DFT (PBEsol) run on monoclinic InGaAl2N4 [Cm, #8] finished: a-axis length = 11.90 angstrom, unit-cell parameter b = 3.223 angstrom, cell length c = 5.604 angstrom
PET-OMAD-S+D3(BJ) (machine-learned potential) run on corundum-type dirhodium trioxide (0001), 6.9 Å thin film finished: E_surf = 1.90 J/m2
DFT (r2SCAN) run on rhombohedral Li3Ga2 (0001) [R-3m, #166], 9.2 Å thin film finished: mean NN distance = 2.571 angstrom, film thickness (nucleus to nucleus) = 7.760 angstrom, closest atom–atom distance = 2.471 angstrom
MACE-MPA-0 (machine-learned potential) run on trigonal ordered Hf0.5Zr0.5N [P-3m1, #164], neutral hafnium vacancy defect (site 2 of 2), 36 atoms per supercell, pure elements as reference finished: defect formation energy = 1.91 eV